Q: What does r²SCAN+rVV10 give for LiCrS2 [P-3m1]?
A: The magnetic moment is 0.00 μB per atom.

Task: estimate the r²SCAN result for CaPd2P2 [I4/mmm].
Answer: magnetic moment 0.00 μB per atom

Task: estimate the r²SCAN+rVV10 result for TlGeBrF2 [P2_1/m].
Answer: magnetic moment 0.00 μB per atom

Task: estimate the r²SCAN result for Hf2Ge [I4/mcm].
Answer: magnetic moment 0.00 μB per atom